Computed values

The band of the C-H stretch of CH bonded to two C (5 modes per cell) at the reacting site after the step OH* + aniline → NHPh* + H2O on hydroxylated monoclinic HfO$_{2}$($\bar{1}$11) slab carrying 2.3 bridging and 2.3 terminal OH groups per square nanometer (A$_{cell}$ = 1.3 nm²) was studied in r2SCAN+rVV10 (remark: such values missed their lab check in r2SCAN+rVV10; the product may have lower forms), where its harmonic freq. (intensity-weighted avg.) equals 3151 cm⁻¹, its anharmonic frequency (Morse estimate) equals 3024 cm⁻¹ and its harmonic wavenumber with deuterium substituted for hydrogen equals 2327 cm⁻¹.
An O atom (neighbours Ga at 1.82 Å (which has 4 O), Zn at 1.97 Å (3 O), In at 2.09 Å (5 O); 2.41 Å from the defect) at an O vacancy (charge 0; the missing O was bonded to 1 In, 1 Ga and 1 Zn; nearest metals Zn at 1.7 Å, Ga at 1.7 Å, In at 2.5 Å, Ga at 2.6 Å and In at 2.9 Å) in InGaZnO$_{4}$ (amorphous) (1 eV smearing, energy calibration from the experimental ZnO peak position) was studied in r2SCAN with half a core hole (remark: not checked against measurements; a learned potential made the glass; includes a lasting rearrangement of the glass), where its O K-edge σ$_{abs}$ at peak 1 of 2 equals 1.43 Mb and its O K-edge XANES peak height (absolute cross section, 2nd of 2 peaks) equals 0.49 Mb.
An In atom (bonded to 6 O at 2.07 to 2.28 Å) in amorphous In2O3 (defect-free, quenched sample 4) was studied in r2SCAN with semicore states (remark: such values missed their lab check, which had only other elements; a learned potential made the glass), where its ¹¹⁵In nuclear quadrupole coupling constant (C_Q) equals -196 MHz.
Within CCSD(T)//ωB97X-D3(BJ), the gas-phase dissociative ionization e⁻ + iPr → CMe2 + H⁺ + 2 e⁻ (parent molecule: isopropyl radical) (remark: not checked against measurements; a ground state's spin is unsure) is found to have a reaction threshold energy from thermochemistry at 0 K of 17.98 eV.
Within DFT-r2SCAN, wurtzite-structure Al$_{0.67}$Sc$_{0.33}$N containing 2.08 at.% zinc and 2.08 at.% titanium relative to total cations (cell and ions relaxed to zero stress, one Al$_{30}$Sc$_{16}$TiZnN$_{48}$ SQS cell, single ferroelectric domain) (remark: not checked against measurements) is found to have an elastic modulus C11 of 307 GPa, an elastic modulus C12 of 148 GPa, an elastic modulus C13 of 131 GPa, an elastic modulus C33 of 204 GPa and an elastic modulus C44 of 100 GPa.
Within PBEsol on rescaled r2SCAN geometries, a free-standing 0.43 nm diameter [110] nanowire of tungsten [Im$\bar{3}$m, cubic] (4-atom repeat unit, axial transport at 300 K) (remark: not checked against measurements) is found to have a ballistic conductance of 3.02 G₀, a ballistic conductance per unit cross-sectional area of 1.66 ×10¹⁵ S/m², a ratio of ballistic conductance per cross-sectional area to that of the bulk of 1.83 and a fraction of bulk conductivity at the same constant scattering time of 1.22.
Within ωB97M-V/SMD//B3LYP-D4, the Si–O bond-breaking reaction of the HF$_{2}$⁻ anion with the tin silicate cluster Si(OH)$_{3}$-OSn(OH)$_{3}$ in water (explicit solvation by 3 further H2O, 1 mol dm⁻³ etchant, by an associative mechanism) (remark: this method missed its lab check; the change with temperature is unreliable; the metal has fewer neighbors than in many solids, so may react far more easily than its film; the metal may hold too few waters; forms with a further bridge, which can be much lower, were left out) is found to have a Gibbs energy of activation at 80 °C taken as the largest increase from the reactants or any preceding minimum of 43.6 kJ/mol and a common logarithm of the transition-state theory (TST) rate per bond per second in 1 molar etchant at 80 °C of 6.4.
An O atom (bonded to 2 In and 1 Ga; 3.40 Å from the defect) at an O vacancy holding one H (charge +1; as H on metal; the missing O was bonded to 2 In and 1 Ga; nearest metals In at 2.1 Å, In at 2.1 Å, Ga at 2.8 Å, Zn at 3.7 Å and Ga at 3.9 Å) in amorphous mixed oxide of indium, gallium and zinc in the atomic proportions 2:1:1 was studied in DFT-r2SCAN (remark: not checked against measurements; a learned potential made the glass; includes a lasting rearrangement of the glass; without the cell's charged background, about 0.2 eV higher per unit of positive charge; with the core hole its sign may differ), where its initial-state ΔBE(O 1s) vs. the O mean in the defect-free film equals -0.06 eV and its O 1s binding energy shift in the initial-state approximation, relative to the same atom without the defect equals -0.14 eV.
the third transition state in the aqueous cleavage of the Si-Si bond of Si(SiH3)2(OH)-SiH3 (a cluster model of silicon) by HF (6 further explicit waters, etchant at 1 mol/L, associative path; at this point: H transfer) was studied in ωB97M-V/SMD//B3LYP-D4, where its IAO partial charge of the central Si equals 1.10 e and its q$_{IAO}$(leaving Si) equals -0.09 e.
Within PBEsol on r2SCAN geometries, vacancy-mediated Si diffusion in copper dialuminide [I4/mcm, tetragonal] (substitutional on the Al site, paired with V_Al) (remark: not checked against measurements) is found to have a solute–vacancy binding energy (positive = attractive) of 0.11 eV.
Within PBEsol (partly with r2SCAN force constants) + T-matrix and Boltzmann transport, Gd replacing In (Gd$_{In}$) in zincblende indium(III) phosphide [F$\bar{4}$3m, cubic] (1 × 10²⁰ neutral defects per cubic centimeter) (remark: the same calculation in r2SCAN missed its lab check) is found to have a mode-averaged phonon scattering rate at 0.5 THz due solely to defect-induced mass disorder of 0.0088 ns⁻¹, a mode-averaged phonon scattering rate at 1 THz due solely to defect-induced mass disorder of 0.26 ns⁻¹, a mode-averaged phonon scattering rate at 1.5 THz due solely to defect-induced mass disorder of 6.2 ns⁻¹, a mode-averaged phonon scattering rate at 2 THz due solely to defect-induced mass disorder of 8.8 ns⁻¹ and a mode-averaged phonon scattering rate at 3 THz due solely to defect-induced mass disorder of 0.90 ns⁻¹.
Within HSE06 ΔSCF on r2SCAN geometries, the Al-Pt pair (Al$_{Si}$–Pt$_{Si}$) in c-silicon (charge -1, atom: Si with 3 Si at 2.31 to 2.36 Å and 1 Pt at 2.33 Å, 2.3 Å from the defect) (remark: such values missed their lab check; the ground state's spin is unsure; one k-point can split like atoms by about 0.3 eV; the frozen core may make Si's shifts 10 to 20% too large) is found to have a Si 2p core-level binding energy shift from the defect-free crystal of -0.90 eV.
the isolated neutral Co–Nb diatomic system (lowest state found, E(AB) − E(A) − E(B)) was studied in scalar-relativistic PBE0 (remark: not checked against measurements), where its interaction energy at a separation of 2 Å equals -1.339 eV.
Pyridine adsorbed on amorphous Ta2O5 with 4.7 OH per nm² (1.27 nm² cell, gas at 10 Pa) was studied in transition-state theory on rev-vdW-DF2//r2SCAN+rVV10 (remark: not checked against measurements; one patch of a glass that a learned potential made; the slab has a lower form), where its log10 of the equilibrium fractional coverage by the intact molecule at 250 °C, ignoring reactions equals -1.3.
Within transition-state theory on r2SCAN+rVV10, the reaction benzaldehyde → C7H6O(CH3)* (in which the surface's Si-C bond parts, with what it took from the surface in brackets) on SiOCH model surface of methylated a-SiO$_{2}$ (2.8 Si-CH$_{3}$/nm², 1.4 OH/nm²) (1.45 nm² slab cell, gas phase at 10 Pa) (remark: this method missed its lab check on sticking probabilities; a lower, reacted state exists; one patch of a glass that a learned potential made; the slab may have a lower form; with estimated vibrations) is found to have a log10 of the net rate per site in s⁻¹ at 150 °C, ignoring competing reactions of -27.0, a log10 of the net rate per site in s⁻¹ at 250 °C, ignoring competing reactions of -22.1, a log10 of the net rate per site in s⁻¹ at 350 °C, ignoring competing reactions of -18.7 and a log10 of the net rate per site in s⁻¹ at 450 °C, ignoring competing reactions of -16.3.
A C atom (in C5H3F6O2; bonded to H, O and 2 C) of reacted hexafluoroacetylacetone (enol) (turned into C5H3F6O2 (with H from the slab, on Si)) on Si0.5Ge0.5(100)-(2×1), with one H on each dimer atom (coverage 0.82 per nm²) was studied in r2SCAN+rVV10 (remark: one random arrangement of the alloy; other products may be lower), where its internuclear distance of the carbon-hydrogen bond equals 1.10 Å, its internuclear distance of the carbon-oxygen bond equals 1.42 Å, its lower end of the C–C bond-length range equals 1.49 Å, its longest C–C bond length equals 1.53 Å and its height above the topmost non-hydrogen atom of the adsorbate-free surface equals 2.1 Å.